Computed values

PdNiGeSi (1 0 0) surface (Pmn21), film thickness 8.4 Å by r2SCAN (remark: doubtful: it includes the strain energy of another functional's geometry) -> specific surface energy 1.41 J m⁻²
Al3P2As (0 1 0) surface (Imm2), film thickness 17.8 Å by WC (remark: doubtful: it includes the strain energy of another functional's geometry) -> specific surface energy 0.98 J m⁻²
Pt (Fm-3m), (110) surface, 7.0 Å film by r2SCAN (remark: doubtful: it includes the strain energy of another functional's geometry) -> specific surface energy 2.02 J m⁻² [observed: Pt (Fm-3m): mean surface energy 2.28 J/m² (at the melting point)]
ordered Cd0.5Zn0.5S (11-20) surface (R3m), film thickness 7.9 Å by RPBE+D3 (remark: doubtful: it includes the strain energy of another functional's geometry) -> specific surface energy 0.49 J m⁻²
ordered Zr0.2Ti0.8N (1 0 0) surface (C2/m), film thickness 17.5 Å by PBEsol -> specific surface energy 2.86 J m⁻²
Li2Ag5 (1 0 0) surface (C2/m), film thickness 9.7 Å by PBE -> specific surface energy 0.73 J m⁻²
MgC2 (0 0 1) surface (I4/mmm), film thickness 11.2 Å by PET-OMAD-S (machine-learned potential) -> specific surface energy 1.06 J m⁻²
CrSn2 (0001) surface (P6222), film thickness 5.0 Å by PET-OMat-S (machine-learned potential) -> specific surface energy 0.37 J m⁻²
La2SnS5 (1 0 0) surface (Pbam), film thickness 4.0 Å by PBE -> specific surface energy 0.43 J m⁻²
TiIn (1 1 0) surface (P4/mmm), film thickness 6.3 Å by PET-OMAD-S (machine-learned potential) -> specific surface energy 1.34 J m⁻²
TlGaSe2 (1 0 0) surface (I4/mcm), film thickness 11.7 Å by r2SCAN (remark: doubtful: it includes the strain energy of another functional's geometry) -> specific surface energy 0.18 J m⁻²
fcc Cu (3 1 1) surface, film thickness 9.7 Å by PET-MAD-S 1.6 (machine-learned potential) -> specific surface energy 1.86 J m⁻² [observed: Cu (Fm-3m): mean surface energy 1.67 J/m²]
Hf5ZrN6 (C2/m), (100) surface, 20.3 Å film by r2SCAN -> specific surface energy 1.65 J m⁻²
TaW2Mo2 (0 1 0) surface (Fmm2), film thickness 9.1 Å by EAM (force field) -> specific surface energy 2.29 J m⁻²
rock-salt InN (Fm-3m), (001) surface, 4.6 Å film by PBE (remark: doubtful: it includes the strain energy of another functional's geometry) -> specific surface energy 0.67 J m⁻²
ordered Ge0.5Si0.5O2 (1 1 0) surface (C2221), film thickness 15.0 Å by PBEsol -> specific surface energy 0.96 J m⁻²
wurtzite GaAs (11-20) surface (P63mc), film thickness 8.0 Å by PBEsol -> specific surface energy 0.59 J m⁻² [observed: GaAs (F-43m): surface energy 0.87 J/m² ((110) face, fracture energy, fracture experiments)]
SnSb (1 0 0) surface (I-4m2), film thickness 12.1 Å by optB88-vdW -> specific surface energy 0.45 J m⁻²
ordered AlAs0.5Sb0.5 (1 0 0) surface (P-4m2), film thickness 6.4 Å by PBE -> specific surface energy 0.63 J m⁻²
rock-salt PbTe (0 0 1) surface, film thickness 9.7 Å by PET-OMAD-S (machine-learned potential) -> specific surface energy 0.25 J m⁻²
Fe (Fm-3m), (001) surface, 3.4 Å film by EAM (force field) -> specific surface energy 1.57 J m⁻² [observed: Fe (phase not stated): mean surface energy 2 J/m² (high temperature, creep of wires)]
TaSi2 (I4/mmm), (001) surface, 16.3 Å film by r2SCAN (remark: doubtful: it includes the strain energy of another functional's geometry) -> specific surface energy 1.95 J m⁻²
fcc Al (1 1 1) surface, film thickness 14.0 Å by WC (remark: doubtful: it includes the strain energy of another functional's geometry) -> specific surface energy 0.92 J m⁻² [observed: Al (Fm-3m): mean surface energy 0.98 J/m²]
fcc Au (1 1 1) surface, film thickness 9.3 Å by EAM (force field) -> specific surface energy 1.20 J m⁻² [observed: Au (fcc, Fm-3m): mean surface energy 1.4 J/m² (solid surface tension)]